First-principles data

crystal & system & theory & remark & result \\
\hline
amorphous In2O3 & O atom (bonded to 4 In; 3.64 Å from the defect) at interstitial H (charge -1; as a hydroxyl; nearest metals In at 2.6 Å, In at 2.7 Å, In at 2.8 Å, In at 2.9 Å and In at 3.0 Å) & HSE06 on r2SCAN geometries & such values missed their lab check; a learned potential made the glass; metals trap two of the electrons, and in HSE06 such forms are almost never as stable as charge +1; includes a lasting rearrangement of the glass & C_Q (e²qQ/h) of ¹⁷O -2.39 MHz \\
(001)-oriented SrRuO$_{3}$/P4mm-BaTiO$_{3}$/SrRuO$_{3}$ heterostructure with SrO-terminated electrodes under short-circuit boundary conditions & 17 cation planes thick, ending in TiO2, cubic perovskite SrRuO3 strained to fit the film, abrupt single-domain model, with Zr in place of all the outermost cations at its top interface, at the top electrode & r2SCAN+rVV10 & this method missed its lab check; a band edge is near the Fermi level in r2SCAN+rVV10, so carriers may spill into the film; includes any change in the interface's bonding & change in electron Schottky barrier height on polarization reversal (P away from minus toward the electrode) 0.20 eV; electron barrier for polarization away from the electrode minus that for polarization toward it, with the difference scaled to a thick film 0.26 eV; effective screening length of the electrodes 0.034 angstrom \\
adsorbed W monomer on compressively strained Cu(100) (1.5%, biaxial) & - & transition-state theory on r2SCAN+rVV10 & not checked against measurements; functionals disagree on its spin & hopping rate per path in the easiest direction at 25 °C 47 s⁻¹; hopping rate per path in the easiest direction at 100 °C 6700 s⁻¹; hopping rate per path in the easiest direction at 250 °C 1.9e+06 s⁻¹; hopping rate per path in the easiest direction at 400 °C 4.4e+07 s⁻¹ \\
adsorbed HCHO on N/Ti-terminated TiN(100) & - & detailed balance with unit sticking on RPBE//rev-vdW-DF2 & the same calculation in rev-vdW-DF2 missed its lab check on binding energies & log10(k$_{d}$/s⁻¹) for desorption at 200 °C 10.4; log10(k$_{d}$/s⁻¹) for desorption at 300 °C 11.5; log10(k$_{d}$/s⁻¹) for desorption at 400 °C 12.3 \\
gaseous Al(allyl)Me2 & name: (allyl)dimethylaluminium & ωB97M-V//ωB97X-D3(BJ) & not checked against measurements & vertical ionization potential 8.61 eV; adiabatic ionization potential 7.76 eV \\
YF$_{3}$ (010) & reaction Y* + 3 F* + 2 Hhfac(g) → Y vacancy + YF(hfac)2(g) + 2 HF(g) at a top Y atom (originally bonded to 8 F), lateral cell area of 1.66 nm² & HSE06-D3(BJ)//r2SCAN+rVV10 & r2SCAN+rVV10 missed its lab check on which materials etch & energy of the overall reaction per atom removed 4.55 eV \\
amorphous HfO$_{2}$ with 6.7 OH/nm² & (cyclopentadienyl)tris(dimethylamido)hafnium adsorbed on a full inhibitor layer of pyrrole (bound by pyrrole + OH* → C4H4N* + H2O; 3.3 per nm²), lateral cell area: 1.19 nm² & r2SCAN+rVV10 & not checked against measurements; one patch of a glass that a learned potential made & non-dissociative adsorption energy (negative if bound) -1.01 eV \\
clean Ru(0001) & surface Ru atom (bonded to 9 Ru, and to Mo of the adsorbate; level with the adsorbate-free surface's top heavy atom; one of 2 alike) beside the adsorbed product of the step MoO2Cl* → MoO2* + Cl* (earlier: MoO2Cl2 dissociates at its bond to Cl), at a coverage of 0.99/nm² & RPBE ΔSCF on r2SCAN+rVV10 geometries & its lab check passed, but had no case like this; the product may have lower forms & Ru 3d5/2 binding energy (referenced to the Fermi level, calibrated to one measured line) 279.63 eV; ΔBE(Ru 3d5/2) vs. the substrate peak -0.37 eV \\